With LAK, we obtain for O8 Sn3 V1 (space group Immm) a net magnetic moment μ of 0.08 μB/atom. Calculations on a 2D form of CdCl2-type CoCl₂ (space group R3̄m) (4 layers) with GGA-PBE yield a net magnetic moment μ of 1.00 μB/atom. Calculations on a sheet of MgCuClBr3 (space group Cm) (1 layer) with LDA yield a net magnetic moment μ of 0.00 μB/atom. Calculations on a Co1 Cu5(001) slab (space group P2/m) (6.2 Å film) with RPBE yield a net magnetic moment μ of 0.25 μB/atom. With GGA-PBE, we obtain for a Co2 Fe1 Si1(110) slab (space group Fm3̄m) (5.9 Å film) a net magnetic moment μ of 1.19 μB/atom. With GGA-PBEsol, we obtain for a K1 Se2 Ti1(112̄0) slab (space group R3m) (3.7 Å film) a net magnetic moment μ of 0.25 μB/atom. Calculations on a triclinic CuV₂O₆(100) slab (13.3 Å film) with r2SCAN+D3(BJ) (remark: doubtful) yield a net magnetic moment μ of 0.11 μB/atom. Calculations on Mg1 Mn1 Mo2 N4 (space group P3̄m1) with GGA-PBEsol yield a net magnetic moment μ of 0.24 μB/atom. When B1 Fe1 (Pnma) is measured, the saturation moment per atom is 0.56 μB (extrapolated to 0 K). Calculations on B1 Fe1 (space group Pnma) with GGA-PBEsol yield a net magnetic moment μ of 0.55 μB/atom. With GGA-PBE, we obtain for beta-CsCrCl₃ (remark: not the ground state) a net magnetic moment μ of 0.80 μB/atom. Calculations on F2 V1 (space group P4₂/mnm) with PW91 yield a net magnetic moment μ of 1.00 μB/atom. Calculations on a sheet of ScVTe10 (space group Amm2) (2 layers) with LDA (remark: doubtful) yield a net magnetic moment μ of 0.05 μB/atom.